Crystal & Symmetry & Functional & Remark & Enthalpy of formation [eV/atom] \\
\hline
Ag3Au3Sn2 & R-3m & AM05 & doubtful: it includes the strain energy of another functional's geometry & -0.04 \\